Crystal  System  Theory  Remark  Result
Mn_6 on Ru(0001)-(2×2)-O (0.25 ML, hcp sites)  lowest flat-lying form  r2SCAN+rVV10  the slab's magnetism may be an artefact  shortest Mn-Mn bond length in the cluster 2.62 Å; minimum distance to surface O atoms 1.95 Å; cluster net charge from Bader analysis 3.00 e; sum of the Hirshfeld spin moments of the cluster atoms 9.9 Bohr magnetons; cluster–substrate binding energy excluding the relaxation of the detached cluster (positive = bound) 14.33 eV
cluster of 5 Mn atoms on the bare RuAl(110) surface  lowest flat-lying form  DFT (PBEsol)  -  shortest Mn-Mn bond length in the cluster 2.43 Å; minimum distance to surface Ru atoms 2.42 Å; cluster net charge from Bader analysis 0.83 e; sum of the Hirshfeld spin moments of the cluster atoms 11.4 Bohr magnetons; cluster–substrate binding energy excluding the relaxation of the detached cluster (positive = bound) 14.10 eV
6-atom manganese cluster on the (0001) surface of titanium  lowest flat-lying form  DFT (PBEsol)  includes a change of the slab's own moment; the program warned about an electronic state; the slab's magnetism may be an artefact; its magnetic state differs between methods  shortest Mn-Mn bond length in the cluster 2.50 Å; minimum distance to surface Ti atoms 2.27 Å; sum of the Hirshfeld spin moments of the cluster atoms 15.6 Bohr magnetons; cluster–substrate binding energy excluding the relaxation of the detached cluster (positive = bound) 15.78 eV
cluster of 5 Mn atoms on the bare TaC(100) surface  lowest flat-lying form  r2SCAN+rVV10  -  shortest Mn-Mn bond length in the cluster 2.74 Å; minimum distance to surface C atoms 2.01 Å; cluster net charge from Bader analysis 1.44 e; sum of the Hirshfeld spin moments of the cluster atoms 4.6 Bohr magnetons; cluster–substrate binding energy excluding the relaxation of the detached cluster (positive = bound) 10.91 eV